| formula | space group | theory | result |
|---|---|---|---|
| Fe₈Nb₄Y | P6/mmm | DFT-r2SCAN | volume 15 Å³/atom |
| LiLuOF2 | Pnma | DFT-r2SCAN | magnetic moment 0.0 μB/atom |